SrLu₁₁Ir₁₂ (Cmmm), (110) face, alt. termination; DFT (r2SCAN); surface energy γ 1.7 J m-2
CaLa2Ir3Sn3 (Amm2), (031) surface; DFT-PBE; surface energy γ 1.0 J m-2
Pd2B (I4/mcm), (211) surface; DFT-PBE (remark: perhaps lowered by a distortion); surface energy γ 1.0 J m-2
layered LiRhO₂, (0001) face; r2SCAN+rVV10; surface energy γ 1.1 J m-2